Computed values

compound  space group  system  experiment  functional  remark  result
tetragonal Mg4PdTl  I422, #97  -  -  HSE06  without LO-TO splitting  highest-frequency Γ mode without LO–TO splitting 253 cm⁻¹
L12 Ni3Co  -  +0.8% biaxial strain in the (001) plane  -  r²SCAN  doubtful: the cells may be in different spin or electronic states, so their differences needn't come from the stated change; without LO-TO splitting  highest-frequency Γ mode without LO–TO splitting 306 cm⁻¹
orthorhombic TaMoN2  Cmc2_1, #36  -  -  PBEsol  -  DOS within ~0.2 eV of E_F 0.441 states/eV per atom; Voigt–Reuss–Hill shear modulus 211.9 GPa; Young's modulus E in the Hill approximation 533.2 GPa; Voigt-Reuss-Hill Poisson ratio ν_VRH 0.258; isotropic aggregate V_P 7.271 km s⁻¹; v_t (polycrystal) 4.152 km s⁻¹
tetragonal LaRu2AsP  I4mm, #107  -  -  SevenNet-0 (machine-learned potential)  without LO-TO splitting  highest-frequency Γ mode without LO–TO splitting 357 cm⁻¹
monoclinic Mo3S5Te  Cm, #8  -  -  r2SCAN+D3(BJ)  -  formation enthalpy -0.93 eV atom⁻¹
Al6PAs5  P-4m2  -  -  PET-OMat-S (machine-learned potential)  -  volume 23.1 Å³/atom
tetragonal HfAu5Al4  P4/mmm, #123  -  -  r²SCAN  -  DOS within ~0.2 eV of E_F 0.377 states/eV per atom
monoclinic Co2SbAsS2  P2_1, #4  +1% uniaxial strain along [001]  -  PET-OMat-S+D3(BJ) (machine-learned potential)  -  volume 15.2 Å³/atom
SrLaYAg  P4mm  -  -  optPBE-vdW  -  DOS within ~0.2 eV of E_F 1.303 states/eV per atom; average electron speed at the Fermi level 2.405 10⁵ m/s
Li2PbGeS3Se  Cm  -2% biaxial strain in the (010) plane  -  r²SCAN  -  calculated direct gap E_g,dir 2.534 eV
tetragonal ordered Sc0.2Al0.8N  I-4m2, #119  -0.75% uniaxial strain along [100]  -  PBEsol  -  lowest zone-center optical phonon frequency (negative if imaginary) 137.9 cm⁻¹; average lattice thermal conductivity at 300 K 93.60 W m-1 K-1; lattice thermal conductivity perpendicular to the c axis at 300 K 120.6 W m-1 K-1; average lattice thermal conductivity of the isotopically pure crystal at 300 K 93.68 W m-1 K-1
orthorhombic HfNbGe2  Imm2, #44  on the lattice of HfMoGe2  -  HSE03  -  DOS within ~0.2 eV of E_F 0.721 states/eV per atom; average electron speed at the Fermi level 2.487 10⁵ m/s
tetragonal Ag2CdI4  I-42m, #121  -  -  r²SCAN  without LO-TO splitting  highest-frequency Γ mode without LO–TO splitting 141 cm⁻¹
monoclinic ordered Al0.5In1.5SSe2  Cm, #8  -  -  DD-r2SCANH+SOC  -  calculated band gap 2.98 eV
RbAuSeTe2  C2/c  -  -  r2SCAN+D3(BJ)-ATM  doubtful: it includes the strain energy of another functional's geometry  formation enthalpy -0.48 eV atom⁻¹
Ga4NP3  P3m1  -  -  MACE-MPA-0 (machine-learned potential)  -  volume 18.6 Å³/atom
zinc-blende InN  -  -  band gap 0.61 eV (zincblende, direct)  HSE06  -  calculated band gap 0.50 eV
tetragonal WCu2Ag  P4/mmm, #123  -  -  PET-MAD-S 1.6 (machine-learned potential)  -  volume 13.9 Å³/atom
orthorhombic La2TeSeHF  Imm2, #44  -  -  HSE06  -  largest normal-mode wavenumber at the simulation cell's Brillouin-zone center 960.7 cm⁻¹; enthalpy of mixing ΔH_mix from the P-6m2 end members La2TeSeH2 and La2TeSeF2 5.008 meV/atom
tetragonal PbTiO3  P4mm, #99  -2% uniaxial strain along [100]  -  r²SCAN  -  strain energy 2.138 meV/atom; σ (uniaxial, tension positive) -2.536 GPa
rhombohedral Li3AuSe2  R-3c, #167  -  -  r²SCAN  without LO-TO splitting  highest-frequency Γ mode without LO–TO splitting 315 cm⁻¹
ScInZr2C4  Cmmm  -  -  r2SCAN+SOC  -  calculated band gap 0.00 eV
rhombohedral RbSnP  R3m, #160  -  -  MACE-MPA-0 (machine-learned potential)  without LO-TO splitting  highest-frequency Γ mode without LO–TO splitting 273 cm⁻¹
triclinic As4O7  P-1, #2  -  -  HSE06  without LO-TO splitting  highest-frequency Γ mode without LO–TO splitting 890 cm⁻¹
tetragonal HfPbO4  I4_1md, #109  -  -  HSE06  doubtful: the cell and its end members may not have kept one structure  enthalpy of mixing ΔH_mix from the P42/mnm end members PbO2 and HfO2 33.60 meV/atom
PtPdTe3S  Cm  -  -  revTPSS  -  DOS within ~0.4 eV of E_F 0.443 states/eV per atom
rhombohedral ZnPbF6  R-3, #148  +3% uniaxial strain along [1-100]  -  r²SCAN  -  calculated band gap 2.52 eV
monoclinic ordered Pb2BeS1.5Se1.5  C2/m, #12  -  -  HSE06  -  formation enthalpy -0.55 eV atom⁻¹
trigonal SrSnF6  P312, #149  +5.4% shear strain between [11-20] and [1-100]  -  WC  -  calculated band gap 5.14 eV
trigonal ordered Hg0.25Zn0.75S0.75Te0.25  P3m1, #156  -  -  GW (G0W0 from HSE06)  -  calculated direct gap E_g,dir 1.078 eV
KAgTe  P63/mmc  -  -  HSEsol  -  calculated band gap 1.31 eV
cubic Au3AsSe4  P-43m, #215  -  -  PET-MAD-S 1.6 (machine-learned potential)  without LO-TO splitting  highest-frequency Γ mode without LO–TO splitting 138 cm⁻¹